{"compound": "FeSe₂", "space_group": "Cmce, No. 64", "method": "r2SCAN meta-GGA", "ΔE_f [eV per atom]": -0.2, "experiment": "FeSe2 (Pnnm): formation enthalpy -108.7 kJ/mol (298 K)"}